Computed values

Within HISS, Ge on Si's site in Si2N2O (Cmc21) (net spin 1 μB at charge -1 and 0 μB at charge -2) (remark: one charge is never the lowest (negative U); it has rearranged away from the named sites; the same atoms are lower as another defect; one vibration describes it poorly; such values missed their lab check) is found to have a dimensionless Huang–Rhys coupling constant S for the defect relaxing in charge state -1 from its charge -2 geometry of 66, a 1D effective phonon energy ħΩ, charge -1, -1/-2 CCD of 33 meV, a dimensionless Huang–Rhys coupling constant S for the defect relaxing in charge state -2 from its charge -1 geometry of 77, a 1D effective phonon energy ħΩ, charge -2, -1/-2 CCD of 26 meV and a PL band width W(0 K) for hole capture by the -2 state of 0.52 eV.

Within rev-vdW-DF2, the reaction Ru(dmbd)(CO)3* → Ru(dmbd)(CO)2* + CO* on Ru(0001) precovered with 3.8 CO per nm² (1.59 nm² cell, dmbd: 2,3-dimethylbutadiene) is found to have a stretched Ru-C bond length in the TS geometry (bond breaking) of 2.47 Å, an imaginary frequency of the transition state (magnitude, rigid slab) of 71 1/cm, a transition-state net Bader charge of the adsorbate of -1.01 e and a ZPVE correction to the forward barrier height of 0.09 eV.

an additional silver atom in the amorphous LaAlO₃ matrix (charge 0, mean over cells' lowest sites) was studied in r2SCAN (remark: a learned potential made the glass), where its Bader charge of Ag equals 0.04 e and its net magnetic moment (spin) equals 1 μ_B.

Tin substituting for gallium paired with a fluorine interstitial defect in alpha-GaN (charge 0, Cs symmetry, local vibrational mode: the 3rd highest of 6, mostly of atoms other than the defect's F) was studied in r2SCAN (remark: may lie within the host's longitudinal optical band), where its harmonic frequency ω equals 785 1/cm and its harmonic wavenumber after ¹⁴N → ¹⁵N isotope substitution at an N site 2.35 Å from the defect F atom equals 765 1/cm.

Scandium substituting for zirconium paired with tantalum substituting for zirconium in monoclinic ZrO₂ (P2₁/c) (charge -1, spin 1/2, about C1 symmetry, nucleus: Ta with 7 O at 2.02 to 2.24 Å, part of the defect and with the most spin) was studied in HSE06 (remark: transition-metal guests' couplings missed their lab check; much of the isotropic part may be the PAW potential's error; the PAW potential made test molecules' isotropic parts too large; the orbital term is left out, and may be large; the isotropic part lacks core polarization; in a test radical the isotropic part was over 25% off the all-electron value), where its ¹⁸¹Ta hyperfine matrix eigenvalue with the smallest absolute value equals -298 MHz, its A(¹⁸¹Ta) principal component (intermediate in magnitude) equals -452 MHz and its ¹⁸¹Ta hyperfine tensor principal value of largest magnitude equals -560 MHz.

Within r2SCAN on r2SCAN+rVV10 geometries, a C atom (bonded to 3 H and Al) of intact adsorbed AlMe on uncovered (111) face of copper (coverage 1.14 per nm²) (remark: the hole is probably overscreened in this small cell) is found to have a Bader charge on C in the core-hole state, including the charge of the hole of -1.39 e and an increase in the adsorbate's Bader electron population with the core hole (an overestimate of the charge transfer) of 0.78.

Within PBEsol + non-self-consistent spin-orbit coupling on rescaled r2SCAN geometries, Pd2Al3 (P-3m1) (remark: not checked against measurements) is found to have an area-normalised bulk conductance in the ballistic limit ([12̄10] direction, 300 K) of 0.555 ×10¹⁵ S/m².

Within HSE06//r2SCAN+rVV10, S-covered Si(100) at 3.4 S atoms/nm², starting from the clean p(2×2) buckled-dimer surface (1.18 nm² cell) (remark: a rebuilt layer, which a real surface needn't reach; r2SCAN+rVV10 missed its lab check on level shifts) is found to have a valence-band maximum (VBM) of the upper half-slab on the absolute vacuum scale of -6.16 eV and a lowest unoccupied eigenvalue of the upper half of the slab, aligned to the vacuum level of -5.06 eV.

Within HSE06 on r2SCAN geometries, GaP (F-43m) with Ge on 3.12% of the P sites (7.7×10²⁰ cm⁻³) (periodic array of neutral dopants, at the undoped r2SCAN lattice, no spin-orbit coupling) (remark: not checked against measurements) is found to have a doping-induced valence band edge shift (aligned at the host cores) of 0.228 eV, an unfolded weight at the valence band edge E_v of 85 %, a projection of the VBM state onto Ge of 9.7 %, a change in CBM energy due to doping, with the host atom cores as reference of 0.042 eV, a retained spectral weight at the conduction band minimum (CBM) of 99 % and a Ge-projected weight of the conduction-band edge of 0.6 %.

the reaction MoH2(EtCp)2* → MoH2(EtCp)* + (EtCp)* on Mo(110) precovered with 9.1 H per nm² (1.75 nm² cell) was studied in RPBE//rev-vdW-DF2 (remark: only an estimate, as no saddle converged), where its apparent activation energy relative to the gas-phase reactant equals -1.25 eV and its E_TS(covered) − E_TS(clean), both relative to the gas phase equals 0.51 eV.

Clᵢ migration in cubic Au (Fm3̄m) (at the highest saddle for diffusion in three dimensions, Cl next to 7 Au) was studied in r2SCAN (remark: rough, from a coarse k-mesh), where its relaxation volume equals 34.6 Å^3.

Within r2SCAN + one-dimensional multiphonon theory with HSE06 coupling, tungsten substituting for hafnium paired with a vacant oxygen site in monoclinic HfO₂ (P2₁/c) (on the O site with 3 Hf neighbours at a mean 2.08 Å, net spin 3 μB at charge -1 and 2 μB at charge -2) (remark: the spin is unsure; the carrier changes its orbital on the way; from an extrapolated curve; other routes probably dominate; such values missed their lab check badly, and real capture can be far faster) is found to have a direct NMP electron capture cross section, 300 K, charge state -1 of 6.6e-19 cm².

Within r2SCAN+rVV10, a top Ti atom (originally bonded to 5 O) carrying 1 OiPr (the surface has 1 H on its O atoms) on TiO₂ (rutile, P4₂/mnm, clean (110) surface) (1.15 nm² cell) (remark: sensitive to the slab's thickness) is found to have an atomic charge of Ti from Bader analysis of 2.34 e, a total Bader charge of the ligands of -0.43 e, an outward relaxation of the Ti atom of 0.47 Å, a shortest Ti-surface bond distance, d_min of 1.97 Å and a no. of Ti-surface bonds left of 5.

Within transition-state theory with Eckart tunneling on ωB97M-V//ωB97X-D3(BJ), the gas-phase conversion of Ir(CH₃O)₂F₄ to Ir(CH₃O)₃F₃ via protonolysis by CH₃OH with release of HF (remark: this method missed its lab check on rates; strong spin-orbit coupling is left out) is found to have a log10 P_rxn (per collision, T = 100 °C, high-pressure limit) of -19.3, a log10 P_rxn (per collision, T = 200 °C, high-pressure limit) of -16.2, a log10 P_rxn (per collision, T = 300 °C, high-pressure limit) of -14.1 and a log10 P_rxn (per collision, T = 400 °C, high-pressure limit) of -12.6.

a single nickel adatom at the B-type step edge, with its triangular microfacet, on zinc (0001) was studied in transition-state theory on r2SCAN+rVV10 (remark: this method missed its lab check on barriers; a lower site may have been missed; the adatom is metastable, as it's lower once it enters or rearranges the surface; the prefactor is assumed, and may be tenfold off), where its per-path rate constant for hopping along the foot of the step at 25 °C equals 1.5e+10 s⁻¹, its per-path rate constant for hopping along the foot of the step at 100 °C equals 6.3e+10 s⁻¹ and its per-path rate constant for hopping along the foot of the step at 250 °C equals 3.5e+11 s⁻¹.

Within LAK on r2SCAN geometries, Zn₂SnO₄ (P₄₁₂₂) with Ta at 6.25% of the Sn positions and a dopant density of 7.7×10^20 cm^-3 (periodic array of neutral dopants, at the undoped r2SCAN lattice, no spin-orbit coupling) (remark: the same calculation in HSE06 missed its lab check) is found to have a theoretical band gap change of the undoped host at the same electron concentration in a jellium background of -0.004 eV, a shift of the absorption edge to higher energy in the dopant-free host with the same number of extra electrons in jellium of 0.940 eV, an electron effective mass from the plasma frequency (undoped host in jellium, same n) of 0.399 mₑ and an unscreened Drude plasma energy with the dopants replaced by jellium at the same free-electron density of 1.63 eV.

A surface Al atom (bonded to 3 N and F; 1.8 Å below the adsorbate-free surface's top heavy atom) beside intact adsorbed CO on AlN(0001) with 3/4 ML of F (1 ML = one per top-layer Al atom) (coverage 1.00 per nm²) was studied in HSE06 ΔSCF on r2SCAN+rVV10 geometries (remark: its lab check passed, but had no case like this; the slab has an unscreened polarization field; the slab's own field lowers the top's lines by roughly 0.55 eV against the substrate's; a bond of the surface opens), where its Al 2p3/2 binding energy shift relative to the substrate peak equals 1.08 eV.

Within HSE06 on r2SCAN geometries, an In atom (neighbours O at 2.10, 2.10, 2.21, 2.27 and 2.50 Å; H at 1.84 Å; nearest metal Ga at 3.10 Å; 1.84 Å from the defect) at interstitial H (charge -1; as H on metal; nearest metals In at 1.8 Å, In at 2.3 Å, Ga at 2.4 Å, Ga at 2.6 Å and Ga at 2.9 Å) in amorphous ternary oxide containing indium and gallium in a mole ratio of 3 to 1 (remark: such values missed their lab check, which had only other elements; a learned potential made the glass; it may ionize in a larger cell; usually not the lowest form at this charge; the sign means little, as η is near 1) is found to have a QCC C_Q for In-115 of -287 MHz and a quadrupolar asymmetry parameter η_Q of 0.91.

Within r2SCAN with HSE06 band edges, cobalt substituting for gallium in cubic gallium aluminum phosphide Ga₃AlP₄ (P4̄3m) (an ordered alloy) (remark: such peaks were too low in GaN; this method missed its lab check on levels) is found to have an emission peak energy for radiative electron capture in charge state 0 of 1.42 eV.

N on C's site next to interstitial H in 3C-SiC (F-43m) (3C polytype, charge 0, C2v symmetry, atom: the defect's H, with 4 Si as neighbours) was studied in r2SCAN, where its single-atom spring constant k_max along the stiffest direction with all other atoms clamped equals 9.77 eV/Å², its self-force constant along the middle principal axis with the rest of the lattice frozen equals 7.48 eV/Å², its on-site force constant along the softest direction (all other atoms fixed) equals 6.57 eV/Å² and its harmonic zero-point energy difference (H minus D) equals 78 meV.

Within HSE06 on r2SCAN geometries, an O atom (bonded to 3 Ga at 1.89 to 1.90 Å) in amorphous mixed oxide of indium, gallium and zinc in the atomic proportions 1:4:1 (defect-free, quenched sample 5) (remark: such values missed their lab check; a learned potential made the glass) is found to have a NQCC C_Q for ¹⁷O of 6.21 MHz.

The band of the bend of SH bonded to Ge (the lower in wavenumber of 2 such; one mode per cell) at the reacting site before the step S-H* + HfCl4 → S-HfCl3* + HCl on Ge(100)-(2×1) surface made up of H–Ge–Ge–SH dimers with all SH groups on one side of the row (1.3 nm² cell) was studied in rev-vdW-DF2, where its harmonic frequency ω equals 671 1/cm.

Within r2SCAN + T-matrix and Boltzmann transport, aluminum substituting for zinc in rhombohedral zinc indium gallium oxide ZnInGaO₄ (R3m) (ordered model, charge +1, no free-carrier scattering, 1e20 defects/cm³) (remark: this method missed its lab check on dopants that give free carriers; the defect's scattering is probably a little low; the real, disordered material conducts heat much less well) is found to have a defect contribution to the mean phonon scattering rate at 0.5 THz of 0.012 ns⁻¹, a defect contribution to the mean phonon scattering rate at 1 THz of 0.21 ns⁻¹, a defect contribution to the mean phonon scattering rate at 1.5 THz of 1.6 ns⁻¹ and a defect contribution to the mean phonon scattering rate at 2 THz of 3.7 ns⁻¹.

gaseous ZnMe(NEt2) (name: (diethylamido)(methyl)zinc) was studied in G0W0@ωB97X-D3(BJ)//ωB97X-D3(BJ) (remark: not checked against measurements), where its binding energy of the occupied level numbered 8 from the HOMO, degenerate sets counted once equals 14.5 eV, its binding energy of the occupied level numbered 9 from the HOMO, degenerate sets counted once equals 15.2 eV, its binding energy of the occupied level numbered 10 from the HOMO, degenerate sets counted once equals 15.5 eV, its binding energy of the occupied level numbered 11 from the HOMO, degenerate sets counted once equals 15.8 eV, its binding energy of the occupied level numbered 12 from the HOMO, degenerate sets counted once equals 16.5 eV and its binding energy of the occupied level numbered 13 from the HOMO, degenerate sets counted once equals 16.5 eV.

Within rev-vdW-DF2, the band of the O-H stretch of hydrogen-bonded OH bonded to Al and Si (one mode per cell) at the reacting site after the step O-SiMe3* + AlCl3 → O-AlCl2* + SiMe3Cl (earlier: SiMe3(NMe2) binds at O-H and loses NMe2 as HNMe2) on hydroxylated α-cristobalite SiO₂(101) (single silanols, 4.9 OH/nm²) (1.6 nm² cell) (remark: not checked against measurements; the product may have lower forms) is found to have an infrared band strength per cell for out-of-plane polarisation of 0.1 km/mol.

Bi on La's site in hexagonal La2O3 (P-3m1) (charge -2, atom: Bi with 4 O at 2.34 to 2.48 Å, part of the defect) was studied in r2SCAN (remark: metastable, as the same atoms form a lower defect), where its net Bader charge on Bi in the ground state equals 0.75 e.

Within LAK with a full core hole on r2SCAN geometries, an O atom (neighbours In at 2.06 Å (which has 5 O), Ga at 2.06 Å (5 O), Ga at 2.07 Å (5 O), In at 2.23 Å (6 O)) in amorphous In-Ga oxide (In:Ga = 1:2) (defect-free, quenched sample 5, 1 eV broadening, energy scale calibrated to ZnO's measured peak) (remark: such values missed their lab check; a learned potential made the glass) is found to have a X-ray absorption onset E_onset at the O K edge (0.25 Mb criterion) of 531.93 eV, a normalized first moment of the O K-edge XAS spectrum over 528–548 eV of 538.58 eV, an energy position of peak 1 of 3 in the O K-edge X-ray absorption near-edge structure of 533.5 eV, an energy position of oxygen K-edge XANES peak 2 of 3 of 539.3 eV and a hν at O K-edge XAS peak 3 of 3 of 541.4 eV.

Within r2SCAN + one-dimensional multiphonon theory with HSE06 coupling, aluminum substituting for gallium paired with a vacant oxygen site in β-Ga₂O₃ (C2/m) (on the O site with 3 Ga neighbours at a mean 1.91 Å and the Ga site with 6 O neighbours at a mean 2.00 Å, net spin 1 μB at charge +1 and 0 μB at charge 0, in a metastable form at charge 0) (remark: one charge is never the lowest (negative U); the pair isn't bound at some charges; near or past the s-wave limit, so it only shows fast capture; such values missed their lab check badly, and real capture can be far faster) is found to have a direct NMP electron capture cross section, 300 K, charge state +1 of 3.7e-12 cm².

Within HSE06, interstitial H in the GeO₂/Ge(001) interface region (0.3 Å into the amorphous GeO2 from interface 1, bonded to 1 O at charge +1, bonded to 1 Ge at charge -1) (remark: one site in one model; one charge is only metastable; includes a wider rearrangement of the stack; the H stays a proton, with its electrons on the stack's own atoms; not converged with the cell's size; this method missed its lab check) is found to have a (0/-1) charge transition level above the a-GeO₂ VBM of 3.46 eV and an E_C − E_t (0/-1, a-GeO₂) of 1.73 eV.

Within G0W0@ωB97X-D3(BJ)//ωB97X-D3(BJ), gaseous Mo(CO)4(SMe2) (name: tetracarbonyl(dimethyl sulfide)molybdenum) (remark: not checked against measurements) is found to have a binding energy of the occupied level numbered 7 from the HOMO, degenerate sets counted once of 13.8 eV, a binding energy of the occupied level numbered 8 from the HOMO, degenerate sets counted once of 14.2 eV, a binding energy of the occupied level numbered 9 from the HOMO, degenerate sets counted once of 14.4 eV, a binding energy of the occupied level numbered 10 from the HOMO, degenerate sets counted once of 14.7 eV, a binding energy of the occupied level numbered 11 from the HOMO, degenerate sets counted once of 14.8 eV and a binding energy of the occupied level numbered 12 from the HOMO, degenerate sets counted once of 15.0 eV.

Within r2SCAN+rVV10, a wurtzite ZnO (0001) slab model (space group P63mc, 7 cation layers, no substrate) (2×2 cell, with 2 × (OH⁻ added on the positive face and H⁺ added on the negative face), doped with 1 Mg for Zn per 36 Å² cell, dopants in the outermost cation layer at the polarization's positive face) (remark: this method missed its lab check) is found to have a dopant segregation energy referenced to the mid-film site, negative when segregation is favored of -0.282 eV per Mg.

The Mn-O pair (Mn on Co's site and interstitial O) in Co (Fm-3m) (108-site supercell, 3.98 Å apart, sharing 1 host neighbour, O beside 6 Co, parallel moments) was studied in r2SCAN, where its magnetic moment on the Mn atom equals 3.42 μ_B and its magnetic moment on the O atom equals 0.17 μ_B.